Simulation summary

When Sc2TaNbO8 (Cmmm) (1 + 1 superlattice) is calculated with GGA-PBE, the directional harmonic mean hole mass ⟨1/m_h*⟩⁻¹ is 2.167 m₀, the VRH shear modulus G is 92.15 GPa and the Young's modulus (Voigt–Reuss–Hill average) is 237.0 GPa.

We ran PBE+D3(BJ) on W2SSe3 (P3m1) and found that its directional harmonic mean hole mass ⟨1/m_h*⟩⁻¹ is 0.776 m₀.

When InGaAlAs3 (Pc, #7) (SL with (m, n) = (2, 2)) is calculated with GGA-PBEsol, the directional harmonic mean hole mass ⟨1/m_h*⟩⁻¹ is 0.088 m₀.

We ran GGA-PBEsol on HfZrTiSnO8 (P2, #3) (SL with (m, n) = (1, 1)) (remark: doubtful) and found that its directional harmonic mean hole mass ⟨1/m_h*⟩⁻¹ is 7.001 m₀.

We ran GGA-PBEsol on MgZnS2 (P3m1) and found that its directional harmonic mean hole mass ⟨1/m_h*⟩⁻¹ is 0.494 m₀.

When HgZnS2 (P3m1, #156) is calculated with LDA (VWN) (remark: doubtful: the gap is so narrow that the bands may be inverted), the directional harmonic mean hole mass ⟨1/m_h*⟩⁻¹ is 0.125 m₀.

We ran DFT-LDA on Al3PAs2 (Imm2) and found that its directional harmonic mean hole mass ⟨1/m_h*⟩⁻¹ is 0.266 m₀.

When CuAu-ordered InGaP2 (P-4m2) is calculated with GGA-PBEsol, the directional harmonic mean hole mass ⟨1/m_h*⟩⁻¹ is 0.160 m₀.

When GaAlAsP (P-4m2) (4 + 4 superlattice) is calculated with GGA-PBEsol, the directional harmonic mean hole mass ⟨1/m_h*⟩⁻¹ is 0.243 m₀.

We ran r²SCAN on HfSnCO (R3m) and found that its directional harmonic mean hole mass ⟨1/m_h*⟩⁻¹ is 0.473 m₀.

We ran GGA-PBEsol on MgCdZn2O4 (P3m1) (1 + 1 superlattice) and found that its directional harmonic mean hole mass ⟨1/m_h*⟩⁻¹ is 0.480 m₀.

When HgAlGaS4 (I-4) (1 + 1 superlattice) is calculated with GGA-PBE, the directional harmonic mean hole mass ⟨1/m_h*⟩⁻¹ is 0.433 m₀.

When InGa2N3 (Imm2, #44) is calculated with r2SCAN+rVV10, the directional harmonic mean hole mass ⟨1/m_h*⟩⁻¹ is 0.246 m₀.

When Ag2GaAlS4 (I-4, #82) is calculated with GGA-PBEsol, the directional harmonic mean hole mass ⟨1/m_h*⟩⁻¹ is 0.516 m₀.

When Mo4S4Se3Te (Pm, #6) is calculated with rSCAN, the directional harmonic mean hole mass ⟨1/m_h*⟩⁻¹ is 0.931 m₀.

When Zn2SSe (P3m1, #156) is calculated with rev-vdW-DF2, the directional harmonic mean hole mass ⟨1/m_h*⟩⁻¹ is 0.314 m₀.

When Hf2GeSiO8 (Cmmm, #65) is calculated with GGA-PBEsol, the directional harmonic mean hole mass ⟨1/m_h*⟩⁻¹ is 1.675 m₀.

We ran r²SCAN on KSnP (P63mc, #186) and found that its directional harmonic mean hole mass ⟨1/m_h*⟩⁻¹ is 0.453 m₀.

We ran r²SCAN on MoWO6 (P21/m) (2 + 2 superlattice) (remark: doubtful) and found that its directional harmonic mean hole mass ⟨1/m_h*⟩⁻¹ is 1.597 m₀.

We ran GGA-PBE on Ga3AlP2SbAs (Cm) (1 + 1 superlattice) and found that its directional harmonic mean hole mass ⟨1/m_h*⟩⁻¹ is 0.154 m₀.

When MgZnSe2 (Pca21, #29) (SL with (m, n) = (2, 2)) is calculated with GGA-PBEsol, the directional harmonic mean hole mass ⟨1/m_h*⟩⁻¹ is 0.386 m₀.

When CuPt-ordered GaAlAs2 (R3m) is calculated with mBJ, the directional harmonic mean hole mass ⟨1/m_h*⟩⁻¹ is 0.215 m₀.

We ran mBJ on Zr2NiPtGe2 (P-4m2, #115) (SL with (m, n) = (1, 1)) and found that its directional harmonic mean hole mass ⟨1/m_h*⟩⁻¹ is 0.499 m₀.

When TlPbI3 (thallium lead triiodide) (Cmcm, #63) is calculated with GGA-PBEsol (remark: doubtful), the directional harmonic mean hole mass ⟨1/m_h*⟩⁻¹ is 0.636 m₀.

We ran GGA-PBEsol on KLiTe (P4/nmm, #129) (remark: doubtful) and found that its directional harmonic mean hole mass ⟨1/m_h*⟩⁻¹ is 0.609 m₀.

When Ga2Al2AsP2Sb (Pm, #6) is calculated with GGA-PBEsol (remark: doubtful: the gap is so narrow that the bands may be inverted), the directional harmonic mean hole mass ⟨1/m_h*⟩⁻¹ is 0.179 m₀.

When La2Te2BrCl (Pmc21, #26) (SL with (m, n) = (1, 1)) is calculated with GGA-PBEsol, the directional harmonic mean hole mass ⟨1/m_h*⟩⁻¹ is 0.564 m₀.

We ran RPBE on YNbO4 (yttrium orthoniobate) (P2/c, #13) and found that its directional harmonic mean hole mass ⟨1/m_h*⟩⁻¹ is 1.775 m₀.

We ran GGA-PBEsol on NaAgIn2Se4 (Pc, #7) (SL with (m, n) = (2, 2)) and found that its directional harmonic mean hole mass ⟨1/m_h*⟩⁻¹ is 0.178 m₀.

When In2AlGaP2As2 (Pm, #6) (SL with (m, n) = (3, 3)) is calculated with GGA-PBE, the directional harmonic mean hole mass ⟨1/m_h*⟩⁻¹ is 0.095 m₀.

When Y4AlGaN6 (P-3m1) (1 + 1 superlattice) is calculated with GGA-PBEsol, the directional harmonic mean hole mass ⟨1/m_h*⟩⁻¹ is 0.494 m₀.

When YTlOSe (Pmm2, #25) is calculated with GGA-PBE, the directional harmonic mean hole mass ⟨1/m_h*⟩⁻¹ is 0.560 m₀.